DFT results

NiSiP2 [P3m1], (11-20) surface, 5.2 Å film | PBEsol | D(E) averaged from about 0.2 eV below to about 0.2 eV above E<sub>F</sub> 0.375 states/eV per atom
HfNb<sub>5</sub>Ta<sub>4</sub> (101) [No. 123], 9.7 Å film | HISS | D(E) averaged from about 0.2 eV below to about 0.2 eV above E<sub>F</sub> 0.805 states/eV per atom
Ag<sub>8</sub>In<sub>3</sub> (100) [No. 12], 4.5 Å film | r2SCAN+D3(BJ)-ATM+SOC | D(E) averaged from about 0.2 eV below to about 0.2 eV above E<sub>F</sub> 0.391 states/eV per atom
Ca2ScO3, (001) film, about 10 Å thick ({110} on the underlying cubic axes), with Sr for the outermost Ca | vdW-DF-cx | D(E) averaged from about 0.2 eV below to about 0.2 eV above E<sub>F</sub> 0.257 states/eV per atom
Cr8Ru [I4/mmm] | r2SCAN-L | D(E) averaged from about 0.2 eV below to about 0.2 eV above E<sub>F</sub> 0.957 states/eV per atom
ordered PdIn<sub>0.5</sub>Al<sub>0.5</sub>, (110) surface slab, about 9 Å thick | PBEsol | D(E) averaged from about 0.2 eV below to about 0.2 eV above E<sub>F</sub> 0.354 states/eV per atom
ordered W<sub>0.25</sub>Mo<sub>0.75</sub>Ru [No. 187] | r2SCAN+SOC | D(E) averaged from about 0.2 eV below to about 0.2 eV above E<sub>F</sub> 0.821 states/eV per atom
BaIrNiSi2 [I-4m2] | r²SCAN | D(E) averaged from about 0.2 eV below to about 0.2 eV above E<sub>F</sub> 0.490 states/eV per atom
molybdenum phosphide [No. 109] | HSE06 | D(E) averaged from about 0.2 eV below to about 0.2 eV above E<sub>F</sub> 0.451 states/eV per atom | average v<sub>F</sub> 5.061 10⁵ m/s
VNbCSn [P-6m2], (11-20) surface, 7.9 Å film | PBEsol | D(E) averaged from about 0.2 eV below to about 0.2 eV above E<sub>F</sub> 0.796 states/eV per atom
LaYGa2 [P4/mmm], (110) surface, 15.3 Å film | HSE06 | D(E) averaged from about 0.2 eV below to about 0.2 eV above E<sub>F</sub> 0.396 states/eV per atom
Bi2AsS [R-3m] | r2SCAN+SOC | D(E) averaged from about 0.2 eV below to about 0.2 eV above E<sub>F</sub> 0.412 states/eV per atom | average v<sub>F</sub> 7.958 10⁵ m/s
CrCo4 [I4/m], (110) surface, 11.6 Å film | r²SCAN (remark: doubtful) | D(E) averaged from about 0.2 eV below to about 0.2 eV above E<sub>F</sub> 1.007 states/eV per atom | DOS spin polarization near E<sub>F</sub> -25.29 % | largest atomic spin magnetic moment 2.844 μB
AlMoTi<sub>2</sub> (110) [No. 123], 11.4 Å film | r2SCAN+SOC | D(E) averaged from about 0.2 eV below to about 0.2 eV above E<sub>F</sub> 0.923 states/eV per atom
Cu<sub>2</sub>Te<sub>3</sub>Ti [No. 11], nanosheet, 2 layers | rVV10 | D(E) averaged from about 0.2 eV below to about 0.2 eV above E<sub>F</sub> 0.269 states/eV per atom
MgNbZn<sub>2</sub> (110) [No. 123], 8.3 Å film | LDA (remark: doubtful) | D(E) averaged from about 0.2 eV below to about 0.2 eV above E<sub>F</sub> 0.528 states/eV per atom
CoNiTiZn [No. 119] | HSE06 | D(E) averaged from about 0.2 eV below to about 0.2 eV above E<sub>F</sub> 0.295 states/eV per atom | average v<sub>F</sub> 5.806 10⁵ m/s
AlCuPt (110) [No. 216], 4.1 Å film | vdW-DF-cx | D(E) averaged from about 0.2 eV below to about 0.2 eV above E<sub>F</sub> 0.390 states/eV per atom
HfRh<sub>2</sub>Y<sub>2</sub> (100) [No. 127], 6.9 Å film | PBEsol | D(E) averaged from about 0.2 eV below to about 0.2 eV above E<sub>F</sub> 1.113 states/eV per atom
AgAu<sub>8</sub>In<sub>2</sub> (001) [No. 71], 5.9 Å film | WC (remark: doubtful) | D(E) averaged from about 0.2 eV below to about 0.2 eV above E<sub>F</sub> 0.238 states/eV per atom
HfIr<sub>2</sub>Y (110) [No. 123], 9.1 Å film | r²SCAN | D(E) averaged from about 0.2 eV below to about 0.2 eV above E<sub>F</sub> 0.599 states/eV per atom
HfZrNb2N4 [P3m1] | r2SCAN+D3(BJ)-ATM | D(E) averaged from about 0.2 eV below to about 0.2 eV above E<sub>F</sub> 0.267 states/eV per atom
Ti2Ni [I4/mmm] | MS1 | D(E) averaged from about 0.2 eV below to about 0.2 eV above E<sub>F</sub> 0.697 states/eV per atom | average v<sub>F</sub> 3.836 10⁵ m/s
CuMoRh<sub>2</sub> [No. 139] | PBEsol | D(E) averaged from about 0.2 eV below to about 0.2 eV above E<sub>F</sub> 0.570 states/eV per atom | average v<sub>F</sub> 4.836 10⁵ m/s | isotropic shear modulus μ (Hill approximation) 109.7 GPa | Young's modulus E in the Hill approximation 289.8 GPa | C<sub>11</sub> 351.6 GPa | C<sub>12</sub> 224.7 GPa